optB86b-vdW run on Ba2MnNiAs2N (P1), spins up-up-down finished: N(E) within ~0.4 eV of E_F = 0.522 states/eV per atom, degree of spin polarisation around E_F = 2.65 %, largest on-site spin moment = 1.463 Bohr magnetons
PBEsol+DMFT run on TaTiCo2 (P4/mmm), -1.5% strain applied along the [001] axis finished: max. long-lived d moment (PM state) = 0.418 Bohr magnetons, highest instantaneous on-site magnetic moment of the d electrons = 1.616 Bohr magnetons, m*/m_band = 1.545
DFT (PBEsol) run on Mg2Ir3Ga (R-3m) finished: average volume per atom = 16.0 Å3/atom
r2SCAN+D3(BJ) run on SnH3Cl (Cmc21), 1 GPa finished: hole effective mass (harmonic mean over directions) = 1.348 m0
r2SCAN+SOC run on AuSnBi (I4mm) (remark: doubtful) finished: avg. Fermi velocity v_F = 8.043 10⁵ m/s
DFT (PBEsol) run on Cs2PoBr6 (Fm-3m) (remark: without LO-TO splitting) finished: highest-frequency Γ mode without LO–TO splitting = 173 cm⁻¹
PET-OMAD-S (machine-learned potential) run on MgZr2ScRu2 (P4/mmm) finished: ΔE relative to the I4mm configuration = 13.84 meV per atom
HSE06+D3 run on YbOCl (R-3m), -3% uniaxial strain along [11-20], other dimensions held finished: ⟨d_NN⟩ = 2.346 Å, shortest Cl–neighbor distance in the first coordination shell = 2.703 Å, distance from chlorine to the furthest atom in its first coordination sphere = 2.744 Å